Computed values

Crystal; Symmetry; Case; Theory; Remark; Result
GaY₈Ge₃Te₄; #166; substitutional As on the Ge site (As_{Ge}), 1 of 6 replaced; HISS; -; density of states N(E) averaged over approximately E_F ± 0.4 eV 0.247 states/eV per atom
WTa₂Zr₂C₅; #12; neutral Zr vacancy (V_{Zr}), simulation box of 30 atoms; DFT (PBEsol); -; density of states N(E) averaged over approximately E_F ± 0.4 eV 0.302 states/eV per atom
Bi₂Pd₄Ca; #136; substitutional Hf on the Ca site (Hf_{Ca}), 1 of 4 replaced; DFT-LDA; -; density of states N(E) averaged over approximately E_F ± 0.4 eV 0.526 states/eV per atom
Ti₂WNbC₄; #166; neutral Nb vacancy (V_{Nb}), simulation box of 32 atoms; AM05; -; density of states N(E) averaged over approximately E_F ± 0.4 eV 0.307 states/eV per atom
GaIrV₆; #200; -; r2SCAN meta-GGA; -; density of states N(E) averaged over approximately E_F ± 0.4 eV 0.891 states/eV per atom
Nb₃HfCN₂; #5; substitutional Sb on the Nb site (Sb_{Nb}) (site 3 of 3), 1 of 15 replaced; DFT (PBEsol); -; density of states N(E) averaged over approximately E_F ± 0.4 eV 0.401 states/eV per atom
Ni₅Mn₂Fe₅; #12; -; DFT (PBEsol); doubtful; "density of states N(E) averaged over approximately E_F ± 0.4 eV 1.246 states/eV per atom; DOS spin polarization near E_F -13.98 %; maximum spin magnetic moment on a single atom 2.435 Bohr magnetons"
B2 VRu; Pm-3m; Cr substituting for V, 25% Cr; r2SCAN meta-GGA; -; "density of states N(E) averaged over approximately E_F ± 0.4 eV 0.892 states/eV per atom; DOS spin polarization near E_F 58.89 %; total spin moment m_s of the cell 4.506 Bohr magnetons; maximum spin magnetic moment on a single atom 2.967 Bohr magnetons"
HfZrMoZn; P4mm; -; DFT (PBEsol); -; density of states N(E) averaged over approximately E_F ± 0.4 eV 0.835 states/eV per atom
NiRh₂MgC; #123; substitutional Ag on the Rh site (Ag_{Rh}), 1 of 12 replaced; MS-PBEl; -; density of states N(E) averaged over approximately E_F ± 0.4 eV 0.415 states/eV per atom
Ga₃Sc₁₀As₃; #189; substitutional Ge on the Ga site (Ge_{Ga}), 1 of 6 replaced; DFT (PBEsol); -; density of states N(E) averaged over approximately E_F ± 0.4 eV 0.745 states/eV per atom
In5Te6; C2/m; neutral C interstitial, 33-atom cell; HSEsol; -; density of states N(E) averaged over approximately E_F ± 0.4 eV 0.227 states/eV per atom
CaRh2Ge2; I4/mmm; -; HISS; -; density of states N(E) averaged over approximately E_F ± 0.4 eV 0.228 states/eV per atom
V₂Nb₂C₃; #160; substitutional B on the C site (B_{C}) (site 1 of 3), 1 of 12 replaced; r2SCAN meta-GGA; -; density of states N(E) averaged over approximately E_F ± 0.4 eV 0.564 states/eV per atom
L10 IrNb; -; substitutional Y on the Ir site (Y_{Ir}), 1 of 16 replaced; DFT (PBEsol); -; density of states N(E) averaged over approximately E_F ± 0.4 eV 0.760 states/eV per atom
A15 V3Ge; Pm-3n; W substituting for V, 1 in 24; r2SCAN meta-GGA; -; density of states N(E) averaged over approximately E_F ± 0.4 eV 1.145 states/eV per atom
rock-salt ZrN; Fm-3m; -; r²SCAN+rVV10; -; density of states N(E) averaged over approximately E_F ± 0.4 eV 0.313 states/eV per atom
Sn₄Cu₃Au; #164; -; r2SCAN meta-GGA; -; density of states N(E) averaged over approximately E_F ± 0.4 eV 0.320 states/eV per atom
Ga₂Mo₂C; #194; substitutional Al on the Mo site (Al_{Mo}), 1 of 16 replaced; r²SCAN+D3(BJ)-ATM; -; density of states N(E) averaged over approximately E_F ± 0.4 eV 0.386 states/eV per atom
Sc₄La₂Ge₃O₂; #139; -; HSE06 hybrid DFT; -; density of states N(E) averaged over approximately E_F ± 0.4 eV 0.483 states/eV per atom
PdCoSb₂; #164; neutral O interstitial (Oᵢ), simulation box of 36 atoms; r2SCAN meta-GGA; -; density of states N(E) averaged over approximately E_F ± 0.4 eV 0.542 states/eV per atom
vanadyl molybdate (VMoO₅); #85; substitutional Fe on the Mo site (Fe_{Mo}), 1 of 4 replaced; r2SCAN meta-GGA; -; "density of states N(E) averaged over approximately E_F ± 0.4 eV 0.109 states/eV per atom; DOS spin polarization near E_F -67.27 %; total spin moment m_s of the cell 4 Bohr magnetons; maximum spin magnetic moment on a single atom 3.801 Bohr magnetons"
AgPd₂La₃; #167; neutral antisite La on the Ag sublattice (La_{Ag}), simulation box of 24 atoms; r2SCAN meta-GGA; -; density of states N(E) averaged over approximately E_F ± 0.4 eV 0.912 states/eV per atom
TiZr₂HfN₄; #187; substitutional Cr on the Ti site (Cr_{Ti}), 1 of 4 replaced; HSE06 hybrid DFT; doubtful: the cells may be in different spin or electronic states, so their differences needn't come from the stated change; density of states N(E) averaged over approximately E_F ± 0.4 eV 0.136 states/eV per atom